Calculated properties

| compound | symmetry | system | theory | nearest Br–Al separation [Å] | nearest Br–Pt separation [Å] | Br–vacancy distance (vacancy on the nearest ideal Pt site) [Å] |
|---|---|---|---|---|---|---|
| platinum dialuminide (PtAl2) | Fm-3m, cubic | interstitial Br atom (Br_i), lowest-energy site, Br kicks out Pt and occupies its site, Br coordinated by 8 Al and 1 Pt, host Pt displaced off-lattice | DFT (r2SCAN) | 2.69 | 3.42 | 0.50 |